DFT results

According to r2SCAN + T-matrix and Boltzmann transport, H on C's site in 3C-SiC [F-43m] (charge +3, no free-carrier scattering, 1e20 defects/cm³) (remark: this method missed its lab check on dopants that give free carriers; rough, as an atom is too loosely held to be harmonic) has a mode-averaged phonon scattering rate at 2 THz due solely to defect-induced mass disorder of 0.0096 ns⁻¹, a mode-averaged phonon scattering rate at 3 THz due solely to defect-induced mass disorder of 0.049 ns⁻¹, a mode-averaged phonon scattering rate at 4 THz due solely to defect-induced mass disorder of 0.15 ns⁻¹, a mode-averaged phonon scattering rate at 6 THz due solely to defect-induced mass disorder of 0.77 ns⁻¹, a mode-averaged phonon scattering rate at 8 THz due solely to defect-induced mass disorder of 2.8 ns⁻¹ and a mode-averaged phonon scattering rate at 12 THz due solely to defect-induced mass disorder of 6.0 ns⁻¹.
At the PBE0-D3(BJ)//ωB97X-D3(BJ) level, gaseous MoSCl⁺ (triplet, cation of: chlorosulfidomolybdenum) (remark: the singlet is spin-contaminated, so the true gap is probably about twice this) shows an E_el(S = 0) − E_el(S = 1) of 0.38 eV.